Formula & Symmetry & System & Method & Remark & Result & experiment \\
\hline
V2Fe3Al & P4/mmm & (101) surface, 10.8 Å film & GGA-PBEsol & - & density of states within about 0.2 eV of the Fermi energy 0.737 states/eV per atom; spin polarisation in the vicinity of the Fermi level -10.99 %; largest on-site spin moment 1.813 Bohr magnetons & - \\
Ca2Au3InGa4 & P-4m2, No. 115 & - & vdW-DF2 & - & density of states within about 0.4 eV of the Fermi energy 0.412 states/eV per atom & - \\
Al2Ti2GeO9 & C2/m, No. 12 & P_O (site 3 of 7), 1-in-18 replacement & r2SCAN+D3(BJ) & doubtful & net spin magnetization integrated over the cell 0.500 Bohr magnetons; largest on-site spin moment 0.242 Bohr magnetons & - \\
α-Rb2Te & Pnma, No. 62 & (001) surface, 10.9-Å-thick slab & HSE & - & ionisation energy 3.59 eV & Rb2Te (phase not stated): ionisation energy 3.7 eV (photoemission threshold) \\
YGaI & P-3m1 & sheet, 1 layer & SG4 & - & density of states within about 0.2 eV of the Fermi energy 0.263 states/eV per atom & - \\
Hf3Ni4Ge2Si2 & C2/m & Ga substituting for Si, 1 in 6 & BEEF-vdW & doubtful: it includes the strain energy of another functional's geometry & ΔE_sub 0.86 eV & - \\
RuRh2Pd & P4/mmm & Au substituting for Ru, 1 in 8 & r²SCAN & - & density of states within about 0.4 eV of the Fermi energy 1.165 states/eV per atom & - \\
Ti2MnSe3S3 & Cm, No. 8 & - & r²SCAN & doubtful: it includes the strain energy of another functional's geometry & enthalpy of formation -1.18 eV atom⁻¹ & - \\
Ba4PBiO & I4mm, No. 107 & - & GGA-PBEsol & - & stiffness matrix element C13 22.10 GPa; stiffness matrix element C33 66.35 GPa; stiffness matrix element C44 14.60 GPa; VRH Poisson's ratio 0.297; aggregate compressional wave velocity VP 3.272 km/s; transverse elastic wave velocity in the polycrystal 1.758 km/s & - \\
BeCd2Te3 & Cmc21, No. 36 & - & EV93 & - & mh* (harmonic average over directions) 0.325 m0 & - \\
KAsF6 & R-3m & (11-20) surface, 11.2 Å film & r2SCAN+D3(BJ)-ATM & - & ionisation energy 10.00 eV & - \\
FeSb2 & Pnnm, No. 58 & (010) surface, 9.7-Å-thick slab & GGA-PBEsol & - & work function 4.66 eV & - \\
YPo & Fm-3m, No. 225 & (10-10) surface, 7.6-Å-thick slab & HSE & - & theoretical electronic band gap 0.00 eV & - \\
LaRu2Ga2 & I4/mmm, No. 139 & Pt_Ru, 1-in-10 replacement & PET-MAD-S 1.6 (machine-learned potential) & - & ΔE_sub -1.77 eV & - \\
PuWC2 & Pnma, No. 62 & neutral V_Pu, 32-atom simulation cell, with respect to the elemental phases & GGA-PBEsol & - & formation energy 6.11 eV & - \\
FeSn4 & P4/mcc & (101) surface, 4.2 Å film & HSE & doubtful & work function 4.22 eV & - \\
IrRh2In4 & - & (10-11)-oriented film, with a thickness of about 8 Å, orientation given in the ordered crystal's own axes & HSE & - & density of states within about 0.2 eV of the Fermi energy 0.441 states/eV per atom & - \\
Sc2InSe & P63/mmc, No. 194 & (11-20) surface, 3.6-Å-thick slab & HSE & - & work function 3.69 eV & - \\
CsRbMn2Br6 & P-6m2 & - & WC & not the ground state; doubtful & mh* (harmonic average over directions) 1.025 m0 & - \\
CrWCo10 & Cm, No. 8 & - & r²SCAN & doubtful & enthalpy of formation 0.14 eV atom⁻¹ & - \\
TiTe2 & P63mc & - & vdW-DF-cx & doubtful: it includes the strain energy of another functional's geometry & enthalpy of formation -0.70 eV atom⁻¹ & TiTe2 (P-3m1): formation enthalpy -50.9 kcal/mol \\
AlVO4 & P2/c, No. 13 & neutral Li_i, supercell of 24 atoms & B3LYP & doubtful & theoretical widest band gap in the vicinity of the Fermi level 2.083 eV; theoretical energy of the lowest unoccupied state relative to the highest occupied state 2.083 eV & - \\
Pd2B & Pnnm, No. 58 & (001) surface, 6.2-Å-thick slab & HSE & doubtful & density of states within about 0.2 eV of the Fermi energy 0.305 states/eV per atom & - \\
MgNiF5 & C2/c & neutral O interstitial, 28-atom cell & GW (G0W0@r2SCAN) & not the ground state; doubtful & theoretical widest band gap in the vicinity of the Fermi level 3.317 eV; theoretical energy of the lowest unoccupied state relative to the highest occupied state 3.317 eV & - \\